Q: What does r2SCAN on HSE06 geometries give for a complex of a S dopant on an O site and a Nb dopant on a Hf site in baddeleyite-type HfO2 (charge 0, spin 1/2, on the O site with 3 Hf at a mean 2.08 Å, about C1 symmetry, nucleus: Hf with 7 O at 2.04 to 2.23 Å, 3.49 Å from the atom with the most spin)?
A: The ∫(ρ↑ − ρ↓) dV over the atom's Voronoi cell is 0.005 electrons.

Q: What does PBEsol on HSE06 geometries give for a complex of an In dopant on a Zn site and a Cu dopant on a Zn site in wurtzite ZnO (space group P6_3mc, hexagonal) (charge +1, spin 1/2, about C1 symmetry, nucleus: Zn with 4 O at 1.94 to 2.00 Å, 3.34 Å from the atom with the most spin) (remark: the sign means little, as η is near 1)?
A: The quadrupole coupling constant of ⁶⁷Zn is 6.94 MHz.

Q: What does LDA give for polar orthorhombic (Pca21) HfO2 with Ba on 6.25% of the cation sites and W on 6.25% of the cation sites (stress-free, one quasi-random Hf28Ba2W2O64 cell, uniform polarization reversal through the tetragonal structure) (remark: the same calculation in r2SCAN+rVV10 missed its lab check; real films switch at far lower fields)?
A: The forward-switching intrinsic Ec, from the steepest gradient of the energy–polarization path is 8.5 MV/cm and the intrinsic coercive field from the maximum slope of the switching path, backward is 10.2 MV/cm.

Task: estimate the result of a mean-field microkinetic model on r2SCAN+rVV10//rev-vdW-DF2 (worse than guessing on published processes) for thermal ALD of Mo3Si on Si-terminated Mo3Si(110) from MoH2Cp2, then Si2Cl6, then H2 (doses: 10 Pa for 2 s then 100 Pa for 10 s then 100 Pa for 10 s, with 5 s purges) (remark: this model missed its lab check; growth from the precursor alone may be false; the model has no sink for the precursor's carbon, so any that stays limits growth; some by-products' volatility is assumed; no growth of Mo3Si, with solid SiC favoured; that may be false, as this functional puts deposition too far uphill).
Answer: net growth per cycle of molybdenum at a deposition temperature of 200 °C 0.00 atoms/nm², net growth per cycle of silicon at a deposition temperature of 200 °C 0.00 atoms/nm², net growth per cycle of molybdenum at a deposition temperature of 300 °C 0.00 atoms/nm² and net growth per cycle of silicon at a deposition temperature of 300 °C 0.00 atoms/nm²

Task: estimate the r²SCAN result for an O atom (bonded to 2 Ga and 1 Zn; 2.86 Å from the defect) at an O vacancy with one H 2.9 Å away (charge -1; as H on metal; the missing O was bonded to 3 Ga; the metals nearest to the vacant site are Ga at 1.6 Å, Ga at 1.6 Å, Ga at 2.1 Å, Ga at 3.4 Å and Ga at 3.4 Å) in amorphous Ga-Zn oxide (Ga:Zn = 5:1) (remark: not checked against measurements; a learned potential made the glass; metals trap two of the electrons; without the cell's charged background, about 0.2 eV higher per unit of positive charge; with the core hole its sign may differ).
Answer: initial-state oxygen 1s core-electron binding energy minus its mean value in the film without defects -0.55 eV and O 1s binding energy shift in the initial-state approximation, relative to the same atom without the defect -0.02 eV

Q: What does RPBE//rev-vdW-DF2 give for the reaction HI* → H* + I* on Si-terminated CoSi2(111) precovered with 7.2 I per nm² (cell cross-section 1.12 nm^2)?
A: The reverse reaction barrier with respect to separately adsorbed products is 0.62 eV and the TS energy vs. gas-phase reactant is 0.45 eV.

Task: estimate the HSE06 result for a Co dopant on a Ti site in tetragonal SrTiO3 (space group I4/mcm, tetragonal) (charge -1, spin 2, about C1 symmetry, nucleus: Ti with 6 O at 1.84 to 2.04 Å, 3.87 Å from the atom with the most spin, mean of 3 alike) (remark: not checked against measurements; the ground state is unsure; some of the distortion may be the host's own).
Answer: quadrupole coupling constant eQV_zz/h for titanium-47 -10.6 MHz and asymmetry of the EFG tensor 0.37

Q: What does ωB97M-V/SMD//B3LYP-D4 give for the 1st TS for Ta-O cleavage with HF2⁻(aq) as the etching species and the TaO(OH)2-OTaO(OH)2 cluster standing in for Ta2O5 (1 further explicit water, etchant at 1 mol/L, a path on which the metal first binds the new group; at this point: Ta-F forms)?
A: The Wiberg bond order between the central Ta and the leaving O is 0.94, the IAO partial charge of the central Ta is 1.97 e, the net atomic charge of the leaving O from IAO population analysis is -0.83 e and the forming-bond Ta–F Wiberg index is 0.03.

Q: What does r²SCAN give for VSi2 (space group P6_222, hexagonal) (C40 phase, under uniaxial tensile stress along [0001]) (remark: run without spin, though a magnetic state lies lower at the highest stress)?
A: The ε_trans (⊥ load, ⊥ [2-1-10]) at ε_axial = +1% is -0.2 %, the ε_trans (⊥ load, ⊥ [2-1-10]) at ε_axial = +2.5% is -0.4 %, the ε_trans (⊥ load, ⊥ [2-1-10]) at ε_axial = +5% is -0.8 %, the ε_trans (⊥ load, ⊥ [2-1-10]) at ε_axial = +7.5% is -1.1 %, the ε_trans (⊥ load, ⊥ [2-1-10]) at ε_axial = +10% is -1.4 % and the ε_trans (⊥ load, ⊥ [2-1-10]) at ε_axial = +12.5% is -1.7 %.

Task: estimate the r2SCAN with half a core hole result for an O atom (neighbours Ga at 1.88 Å (which has 5 O), Ga at 1.92 Å (5 O), In at 2.06 Å (5 O)) in a-InGaO (In:Ga = 1:2) (pristine, quenched model 8, 1 eV broadening, energies calibrated against the measured ZnO peak) (remark: not checked against measurements; a learned potential made the glass).
Answer: absolute height of the 1st of 4 peaks in the oxygen K-edge absorption spectrum 1.04 Mb, maximum cross-section σ_max of O K-edge absorption peak 2 of 4 1.06 Mb, photoabsorption cross-section σ at the 3rd of 4 O K-edge peaks 0.98 Mb and maximum cross-section of the 4th of 4 peaks in the O K-edge absorption spectrum 0.51 Mb

Q: What does r²SCAN give for a Ba dopant on an In site in ZnInGaO4 (space group R3m, rhombohedral)?
A: The nearest-neighbor Ba-O distance (charge state +1) is 2.47 Å and the Δr(Ba) from the lattice site, q = +1 is 0.51 Å.

Task: estimate the rev-vdW-DF2 result for the carbon-depositing step CCHCCCHCHCC* → CHCCCHCHCC* + C* on the (100) face of rhodium (remark: this method missed its lab check; close to its periodic image, so may depend on the cell's size).
Answer: transition-state energy relative to the adsorbed reactant 0.99 eV

Q: What does HSE06 give for P on O's site in rutile GeO2 (space group P42/mnm) (with the pure elements as reservoirs) (remark: not checked against measurements)?
A: The charge-state -1 formation energy (EF at the VB maximum) is 11.19 eV.

Q: What does HSE06-D3(BJ)//r2SCAN+rVV10 give for the reaction La(OCH3)* + 2 Cl* → La vacancy + LaCl2(OCH3)(g) at a top La atom (originally bonded to 8 Cl) on LaCl3(10-10) (1.96 nm^2 surface supercell) (remark: not checked against measurements)?
A: The energy to desorb the etch product is 4.96 eV.

Q: What does r2SCAN+rVV10 give for the etch reaction 1/2 Al2O3(s) + 3 HCl(g) + NMe3(g) → AlCl3(NMe3)(g) + 1.5 H2O(g) of bulk Al2O3 (space group R-3c)?
A: The overall ΔE per removed atom is -0.42 eV.

Q: What does r2SCAN+rVV10 give for the reaction Ca-O + H2 → Ca-H + H-O of one molecule with one Ca-O bond in a-CaMgSi2O6 (one 2.36-Å bond chosen as typical, the Ca under attack bonded to 6 O, the departing O to 1 Si, 1 Mg and 1 Ca at 104° and 129° to that bond) (remark: a learned potential made the glass; the attacked bond doesn't fully break)?
A: The calculated supercell bandgap at the Γ point in the transition state is 3.33 eV and the calculated Eg(Γ) of the product cell is 3.55 eV.

Task: estimate the RPBE result for Ru (space group Fm-3m, cubic) (tensile axis ∥ [211], all other σij = 0) (remark: the same calculation in r2SCAN missed its lab check; in r2SCAN an instability sets in before the peak).
Answer: ideal tensile strength σ_ideal at the first Cauchy stress maximum 42.0 GPa

Q: What does r2SCAN-D4//ωB97X-D3(BJ) give for the gas-phase ligand exchange NiH(tmeda)Cl + BH3 → NiH2(tmeda) + BH2Cl (tmeda: tetramethylethylenediamine) (remark: not checked against measurements; a ground state's spin is unsure)?
A: The H(TS) − H(separated reactants) at 298 K for triplet step 1 of 2 is -4.6 kJ/mol.

Q: What does r²SCAN give for an O atom (bonded to 2 In and 1 Zn; to 2 In, 1 Ga and 1 Zn without the defect; 3.16 Å from the defect) at interstitial H (charge +1; as a hydroxyl; nearest metals Ga at 2.7 Å, Ga at 2.7 Å, In at 2.8 Å, In at 2.8 Å and In at 3.0 Å) in amorphous oxide with a metal composition of In:Ga:Zn = 4:1:1 (remark: such values missed their lab check; a learned potential made the glass)?
A: The ¹⁷O quadrupolar coupling constant C_Q is 4.39 MHz and the asymmetry ηQ of the quadrupole coupling tensor is 0.47.

Task: estimate the rev-vdW-DF2 result for Ir(cod) adsorbed on Ir(100) (cod: 1,5-cyclooctadiene).
Answer: net Bader charge of the adsorbate 0.28 e, adsorption-induced work function shift Δφ for a surface area of 1.19 nm² per adsorbate -1.14 eV and maximum harmonic vibrational wavenumber of the adsorbate 3022 cm^-1

Task: estimate the r2SCAN+rVV10 result for an adsorbed niobium cluster of 4 atoms on clean TiC(100) (remark: this method missed its lab check; reactions weren't searched for, so a lower one may exist).
Answer: energy of the configuration with broken surface bonds relative to the lowest-energy intact one 2.31 eV

Task: estimate the r2SCAN-D4/SMD//B3LYP-D4 with no outer waters result for the aqueous conversion of [Co(C6H12NO4)(H2O)2]⁺ (distorted octahedral, quartet, ligand bound by 2 alcohol OH, 1 amine N and 1 carboxyl O, protonated at coordinated alcohol O ×2) to [Co(C6H12NO4)(H2O)3]⁺ (octahedral, quartet, ligand bound by 1 alcohol OH, 1 amine N and 1 carboxyl O, protonated at alcohol O and coordinated alcohol O) (balanced by liquid water; ligand, in any protonation state: bicinate) (remark: not checked against measurements).
Answer: standard Gibbs energy change (ΔG°, 25 °C) 18.6 kJ/mol

Task: estimate the r²SCAN result for an O atom (bonded to 1 In and 3 Zn; 3.30 Å from the defect) at interstitial H (charge -1; as H on metal; nearest metals Zn at 1.6 Å, In at 1.9 Å, Zn at 2.1 Å, Zn at 2.6 Å and Zn at 3.2 Å) in a-InZnO (In:Zn = 1:2) (remark: such values missed their lab check; a learned potential made the glass; usually not the lowest form at this charge).
Answer: ¹⁷O quadrupolar coupling constant C_Q -2.52 MHz and asymmetry ηQ of the quadrupole coupling tensor 0.28

Task: estimate the LDA result for a bilayer of GaSe-type In2SeTe (Se-In-In-Te from the bottom) in AbbA CaaC stacking (atomic planes listed from the bottom, A/B/C for anions and a/b/c for cations) (remark: not checked against measurements).
Answer: E_rel (reference: AbbA BccB stacking) 6.58 meV per unit cell, interlayer spacing d (between the facing atomic planes) 2.988 Å, electrostatic potential difference (vacuum above minus vacuum below) 460.0 mV, interlayer shear mode (SM) frequency for rigid layers 13.3 cm^-1 and interlayer breathing mode of rigid layers 23.4 cm^-1

Task: estimate the r²SCAN result for the Mg interstitial in Mo2N (space group I4_1/amd, tetragonal) (remark: not checked against measurements; the host's order may not be its lowest; the perfect host can distort, which makes this less sure; the ideal crystal is unstable in this method).
Answer: dissolution energy of Mg, referenced to bulk Mg 5.76 eV

Q: What does r²SCAN give for Li/Y co-substituted ZnO in the layered hexagonal phase, kept flat, with cation-site fractions of 16.7% and 16.7%, respectively (stress-free, Zn32Li8Y8O48 SQS supercell, one configuration) (remark: not checked against measurements)?
A: The energy relative to the wurtzite-type (B4) structure is 65.3 meV per formula unit.

Task: estimate the optB86b-vdW result for a parallel bilayer of MgCl2 on GaS sliding from AbbA BcA to AbbA CaB stacking (sites lettered from the bottom, anions in capitals, strained to a common lattice) (remark: not checked against measurements; this method probably binds layers somewhat too strongly).
Answer: interlayer binding energy (in AbbA CaB stacking) 17.17 meV/Å², barrier to interlayer sliding from the AbbA CaB stacking order 11.00 meV per unit cell, sliding barrier per area (out of AbbA CaB stacking) 0.978 meV/Å² and sliding energy barrier out of the AbbA BcA stacking 10.68 meV per unit cell

Task: estimate the HSE06 result for Al diffusing interstitially in cubic Y2O3 (space group Ia-3, cubic) (path: the lowest for long-range travel, charge +1) (remark: a rival form or path lies close; not checked against measurements).
Answer: lowest eigenvalue of the saddle-point elastic dipole tensor relative to the orientation-averaged ground state (positive for lattice expansion) -1.6 eV, middle principal value of the elastic dipole difference between the transition state and the orientational average of the ground state, positive for expansion 3.7 eV and highest principal value of the activation elastic dipole tensor (saddle point minus orientation-averaged ground state, positive for expansion) 15.5 eV

Q: What does PBEsol on r2SCAN geometries give for the recoil ejection of Cl from the surface of reconstructed a-SiO2 surface with OH, further modified with 2.8 HCl per nm² (kick along the outward normal to the Cl atom, which has no covalent bonds to the surface and lies 0.25 Å below the highest atom, 1.45 nm² cell at 0 K) (remark: not checked against measurements; it's an ion on the surface but leaves neutral, so this includes moving an electron; a learned potential made the glass)?
A: The unrelaxed removal energy of neutral Cl (all atoms fixed) is 5.88 eV.

Q: What does HSE06 give for a complex of the F interstitial and a Li dopant on a Ga site in wurtzite GaN (space group P6_3mc, hexagonal) (spin magnetic moments of 0 and 1 μB in charge states -1 and -2, respectively)?
A: The configuration-coordinate difference ΔQ between the q = -1 and q = -2 equilibrium geometries is 5.93 amu^½ Å and the largest atomic displacement between the -1 and -2 charge states is 1.22 Å.

Q: What does r²SCAN give for P63mc AlN containing 1.3×10²¹ cm⁻³ of Sc_Al substitutional defects (2.78% of Al sites) (periodic dopant array, charge state q = 0, cell fixed to the undoped r2SCAN lattice, local symmetry 3m) (remark: not checked against measurements)?
A: The mean bond distance between the scandium atom and its first neighbours is 2.045 Å, the minimum nearest-neighbour distance of Sc is 2.034 Å, the longest bond length around Sc is 2.077 Å, the off-site displacement of the scandium atom is 0.05 Å and the average first-shell distance around the replaced atom in the undoped lattice is 1.891 Å.

Task: estimate the PW6B95-D3(BJ)//ωB97X-D3(BJ) result for the protolytic cleavage of a ligand from AlH(CH3)2 by (CH3)3CNH2 yielding Al((CH3)3CNH)(CH3)2 and H2 in the gas phase (remark: the same calculation in ωB97M-V missed its lab check on activation energies).
Answer: enthalpy of activation at 298 K (singlet pathway, from separated reactants) -2.2 kJ/mol